Simulation summary

With DD-RSH-CAM, we obtain for a substitutional Ge impurity at the Zr site in ordered PbZr0.5Ti0.5O3 (No. 160) (remark: this charge state isn't settled) a closest germanium–oxygen distance, charge state +4 of 1.81 Å, an off-centre displacement of the Ge atom at charge +4 of 0.22 Å, a closest germanium–oxygen distance, charge state +2 of 1.72 Å, an off-centre displacement of the Ge atom at charge +2 of 0.62 Å, a closest germanium–oxygen distance, charge state 0 of 1.82 Å and an off-centre displacement of the Ge atom at charge 0 of 0.21 Å.
With DFT (LDA), we obtain for Pca2₁ ZrO2 with 6.25% Lu on cation sites, compensated by vacancies on 1.56% of O sites (mechanically free, single Zr30Lu2O63 SQS, monodomain, long axis as 1, polarization as 3, sign of P taken from the fluorite reference) (remark: not checked against measurements) an elastic constant C11 of 384 GPa, an elastic constant C22 of 384 GPa, an elastic constant C33 of 375 GPa, an elastic constant C23 of 134 GPa, an elastic constant C13 of 131 GPa and an elastic constant C12 of 164 GPa.
Calculations on a Si-site vacancy in LuSi (No. 63) with PBEsol + transition-state theory with r2SCAN vibrations (remark: the same calculation in r2SCAN missed its lab check on diffusion in compounds; a lower path may exist) yield a log10 of the defect diffusion coefficient along the b axis in cm²/s at 300 °C of -37.4.
Calculations on the reaction Mo(N(CH3)2)4* → Mo(CH3NCH2)(N(CH3)2)3* + H* on Mo(110) precovered with 9.1 C per nm² (1.75 nm² cell) with harmonic transition-state theory on RPBE//rev-vdW-DF2 (remark: the layer has a lower arrangement that the search missed; the surface itself rearranges; counts from the reactant's rearranged layer; may include a further rebuilding of the surface) yield a log10 of the reactive sticking coefficient at 300 °C, neglecting site blocking by the layer of -4.1.
Calculations on an In atom (neighbours O at 1.99, 2.12 and 2.20 Å; H at 1.81 Å; nearest metal Ga at 3.17 Å; 1.81 Å from the defect) at an O vacancy holding one H (charge +1; as H on metal; the missing O was bonded to 3 In and 1 Zn; nearest metals In at 2.1 Å, In at 2.3 Å, In at 2.4 Å, Zn at 2.4 Å and Zn at 3.0 Å) in am-InGaZnO4 with LAK ΔSCF on r2SCAN geometries (remark: not checked against measurements; a learned potential made the glass; without the cell's charged background, about 0.2 eV higher per unit of positive charge) yield an In 3d binding energy relative to the average for indium in the defect-free film of 0.08 eV.
With DFT-PBEsol, we obtain for Li on Ni's site in Ni (Fm-3m) an on-site magnetic moment of the solute of 0.0 μB and a defect-induced magnetic moment change ΔM of -1.3 μB.
Calculations on the reaction O-H* + Hf(MeCp)2Me(OMe) → O-Hf(MeCp)2Me* + MeOH (Hf(MeCp)2Me(OMe) = methoxo(methyl)bis(methylcyclopentadienyl)hafnium) at a full inhibitor layer of trimethoxy(propyl)silane (bound by Si(nPr)(OMe)3 + H* → SiC5H13O2* + CH4O; 2.5 per nm²), less one molecule per cell, on amorphous HfO2 with 6.7 OH per 100 Å² of surface (10 Pa gas pressure, 1.19 nm² cell) with transition-state theory on rev-vdW-DF2//r2SCAN+rVV10 (remark: not checked against measurements; from a constrained structure, not a true saddle; one patch of a glass that a learned potential made; the products lie above the transition state; the separated products may be too high; with estimated vibrations) yield a log10(net TOF / s⁻¹) at 150 °C, without competing reactions of -14.6, a log10(net TOF / s⁻¹) at 250 °C, without competing reactions of -12.6 and a log10(net TOF / s⁻¹) at 350 °C, without competing reactions of -11.2.
With DFT-PBEsol, we obtain for Al on Zr's site in monoclinic ZrO2 (P21/c) (charge -1) a d(Al–O) to the closest O atom of 1.87 Å, a bond-stretching force constant k between Al and its nearest O neighbor of 4.9 eV/Å², a 2nd shortest Al-O interatomic distance around Al of 1.94 Å, a radial Al–O force constant k_r (2nd closest neighbouring O atom) of 2.6 eV/Å², an Al–O distance (3rd nearest O atom) of 1.97 Å and a k_stretch(Al–O) for the 3rd nearest O of 0.6 eV/Å².
Calculations on a complex of substitutional S and substitutional B in Si (charge 0, spin 1/2, about C3v symmetry, nucleus: B with 3 Si at 2.02 Å, part of the defect and with the most spin) with hybrid DFT (HSE06) (remark: probably depends on the cell's size; in a test radical the isotropic part was over 25% off the all-electron value) yield a smallest-magnitude principal value of the ¹¹B hyperfine tensor of 13.4 MHz, a boron-11 HFC principal value (second largest in magnitude) of 13.4 MHz, a principal ¹¹B hyperfine coupling constant with the largest absolute value of 57.7 MHz and a part of the ¹¹B hyperfine constant a_iso due to core-electron spin polarization of -20.0 MHz.
Calculations on the gas-phase dissociation SiMe2Cl2 → SiMe2Cl + Cl with CCSD(T)//ωB97X-D3(BJ) (remark: not checked against measurements) yield a BDE(0 K) of 4.93 eV.
Calculations on the gas-phase dissociative ionization e⁻ + BCl3(NH3) → BCl3 + NH3⁺ + 2 e⁻ with r2SCAN-D4//ωB97X-D3(BJ) (remark: not checked against measurements) yield a reaction threshold energy from thermochemistry at 0 K of 10.89 eV.
Calculations on a substitutional Er impurity at the Ga site in β-Ga2O3 (octahedral Ga site, neutral charge state, directionally averaged) with HSE06 (partly with r2SCAN force constants) + T-matrix and Boltzmann transport (remark: the same calculation in r2SCAN missed its lab check) yield a n_defect for a 10% reduction in κ_L at room temperature of 2.8e+19 cm^-3 and a n_defect for a 50% reduction in κ_L at room temperature of 7.3e+20 cm^-3.
Calculations on an ordered monolayer of the thiol C10H5F17S (R-SH → RS* + ½ H2, R = 1H,1H,2H,2H-perfluorodecyl) on bare (100)-oriented copper surface with optB88-vdW on rev-vdW-DF2 geometries (remark: not checked against measurements; without the metal adatoms that real thiolates bind; a small difference, which magnifies errors) yield an incremental reaction energy per added molecule (2.25 → 2.63 nm⁻², negative if exothermic) of -3.2 eV and an incremental reaction energy per added molecule (2.63 → 3.16 nm⁻², negative if exothermic) of -2.5 eV.
With RPBE on r2SCAN geometries, we obtain for Cr on Rh's site at the top of the slip by 1/6[11-2] on (111) in Rh (No. 225) (remark: not checked against measurements) an E_seg at the site nearest the fault plane, negative for binding of 0.050 eV and a segregation energy at the lowest-energy site near the fault (negative = bound) of -0.077 eV.
With PBEsol with a finer k-mesh on r2SCAN+rVV10 geometries, we obtain for a polar o-phase (Pca21) Hf0.5Zr0.5O2 (111) layer between two grounded Cr (111) contacts (MFM stack with abrupt interfaces, single-domain ordered-alloy FE of 6 cation layers, BCC chromium strained to the FE lattice, P counted from nonpolar cubic fluorite) (remark: the same calculation in HSE06 missed its lab check; the electrode is strained by up to 6.0%; sensitive to spin) a φ_Bn at the interface where P points from the electrode into the film of 0.89 eV, an electron barrier Φ_e at the interface with positive bound polarization charge of 1.25 eV, a hole Schottky barrier height with polarization pointing away from the interface of 3.14 eV and a p-type Schottky barrier with polarisation pointing towards the interface of 2.78 eV.
Calculations on petříčekite (CuSe2) (r²SCAN meta-GGA geometry, axes labelled b, a, c from longest to shortest) with LAK yield a v_F (Fermi-surface average) of 5.96 ×10⁵ m/s.
With r2SCAN+rVV10, we obtain for the etch step *AuCl2 + *Cl → AuCl3(g) (the Au is an adatom, and takes Cl from the terrace) on Au(111) with a terrace Cl coverage of 3.4 nm⁻² (A = 1.16 nm² per surface cell) (remark: not checked against measurements) a reaction energy to the separated products of 3.90 eV, a surface reaction energy before product desorption of 1.02 eV and an E_des(product) of 2.88 eV.
Calculations on a 4-layer stack of H-MoTe2 in AbA BcB AbA BcB stacking (stacking order: bottom → top, anions: uppercase, doping: symmetric dual gate, carrier temperature: 300 K, geometry: fixed, step: top vacuum − bottom vacuum, each extrapolated to midway between the outermost atoms) with rev-vdW-DF2 (remark: the same calculation in r2SCAN+rVV10 missed its lab check) yield a potential step at a hole density of 3×10¹³ cm⁻² of -22.8 mV, a potential step at a hole density of 1×10¹³ cm⁻² of -47.2 mV, a potential step at a hole density of 0.3×10¹³ cm⁻² of -57.0 mV, a potential step at zero carrier density of -58.2 mV, a potential step ΔV at 0.3×10¹³ cm⁻² electron doping of -58.5 mV and a potential step ΔV at 1×10¹³ cm⁻² electron doping of -55.6 mV.
Calculations on polar o-HfO2 co-doped with cation-site Sc (3.12%) and anion-site H (1.56%) (zero pressure, one Hf31ScO63H SQS) with DFT-PBEsol (remark: not checked against measurements) yield a lattice constant a of 5.223 Å, a b-axis lattice constant of 5.016 Å and a lattice constant c of 5.043 Å.
With hybrid DFT (HSE06), we obtain for an N vacancy near the interface of Si3N4 deposited on the polar faces of Al0.25Ga0.75N (N-face (000-1) Al0.25Ga0.75N/a-Si3N4 interface 2, site 5.3 Å into the Si3N4, bonded to 3 Si) (remark: one site in one model; a metastable level; a lower state of another sort isn't counted; this method missed its lab check) an E_T,vert(0→-1) − E_V(Al0.25Ga0.75N) of 3.80 eV, a Franck-Condon relaxation energy in charge state -1 after the vertical transition from 0 of 0.92 eV, an E_T,vert(-1→0) − E_V(Al0.25Ga0.75N) of 2.07 eV, a Franck-Condon relaxation energy in charge state 0 after the vertical transition from -1 of 0.81 eV and a mass-weighted structural difference between the equilibrium geometries in charge states 0 and -1 of 1.8 amu^½ Å.
With transition-state theory with Eckart tunneling on PW6B95-D3(BJ)//ωB97X-D3(BJ), we obtain for the gas-phase ligand exchange ZnCl2 + Si2H6 → ZnHCl + SiH3SiH2Cl (remark: not checked against measurements) a log₁₀ of the rate coefficient in cm³ molecule⁻¹ s⁻¹ at 100 °C in the high-pressure limit of -25.2, a log₁₀ of the rate coefficient in cm³ molecule⁻¹ s⁻¹ at 200 °C in the high-pressure limit of -22.7, a log₁₀ of the rate coefficient in cm³ molecule⁻¹ s⁻¹ at 300 °C in the high-pressure limit of -21.0 and a log₁₀ of the rate coefficient in cm³ molecule⁻¹ s⁻¹ at 400 °C in the high-pressure limit of -19.8.
Calculations on isolated Re atom on substrate-free single-layer h-BN with a 21.8° misorientation tilt boundary of pentagons and heptagons having homonuclear B-B bonds (adsorbed from below) with r2SCAN+rVV10 yield a Bader effective charge of Re, positive for electron loss of 0.37 e, a μ_Re (Hirshfeld) of 0.94 μB, a net spin moment of 1 μB, a closest Re–N distance of 1.94 Å and a closest Re–B distance of 2.10 Å.
With rev-vdW-DF2, we obtain for the reaction CHNC(CH3)NC* + O* → CNC(CH3)NC* + OH* on Ru(0001) (remark: not checked against measurements) an energy change of the surface reaction, each species adsorbed on its own of 0.48 eV.
Calculations on the gas-phase ion-pair formation e⁻ + VS2 → VS⁺ + S⁻ + e⁻ with B2GP-PLYP-D3(BJ)//ωB97X-D3(BJ) (remark: not checked against measurements; spin-contaminated) yield a reaction threshold energy from thermochemistry at 0 K of 9.76 eV.